Simulation summary

alpha-Al2O3 [R-3c], La on Al's site next to Y on Al's site, charge +2, spin 1, about C1 symmetry, nucleus: O with 2 Al at 1.88 to 1.95 Å, 1 O at 2.14 Å, 1 La at 2.22 Å and 1 Y at 2.26 Å, 6.04 Å from the atom with the most spin
functional: PBEsol on HSE06 geometries
isotropic ¹⁷O hyperfine coupling a: -24.7 MHz
axial ¹⁷O hyperfine coupling b (A∥ = a + 2b): -27.8 MHz
quadrupole coupling eQVzz/h of ¹⁷O: -4.71 MHz
net spin on the atom (in its Voronoi cell): 0.348 electrons

initially clean GaAs(110) with 1.5 Cl atoms added per nm², recoil ejection of AsCl from the surface, single trajectory, recoil energy 6.19 eV, whole AsCl group kicked along the outward surface normal, 3 As–Ga bonds to the surface, group's As atom 1.99 Å below the topmost atom, 1.35 nm² cell, 0 K
functional: r2SCAN molecular dynamics
force pulling the AsCl back (at 16.25 fs): 2.12 eV/Å
force pulling the AsCl back (at 33.61 fs): 2.60 eV/Å
force pulling the AsCl back (at 52.86 fs): 2.28 eV/Å
force pulling the AsCl back (at 76.21 fs): 1.97 eV/Å
force pulling the AsCl back (at 107.47 fs): 1.44 eV/Å
force pulling the AsCl back (at 147.66 fs): 0.67 eV/Å

the reaction OC(O)CHCO* → CHC(O)O* + CO* on Rh(100)
functional: rev-vdW-DF2
C-C distance in the transition state (breaking bond): 1.72 Å
magnitude of the transition state's imaginary frequency (rigid slab): 327 cm-1
net Bader charge on the adsorbate in the transition state: -0.81 e
zero-point correction to the forward barrier: -0.06 eV

tungstenite (WS2) [P6_3/mmc], C_{S}-V_{W} associate, 2H polytype, at the measured lattice, charge 0, C1 symmetry, local vibrational mode: the highest of 6
functional: PBEsol
harmonic wavenumber: 818 cm-1